DFT results

1. glassy Al₀.₆₄Ti₀.₁₆Hf₀.₁₃La₀.₀₇O₁.₆₄₅: r2SCAN (remark: a learned potential made the glass) static dielectric constant ε_0 14.590
2. glassy In₀.₆W₀.₁₈Al₀.₁₁Hf₀.₁₁O₁.₈₂₅: r2SCAN (remark: a learned potential made the glass) static dielectric constant ε_0 15.700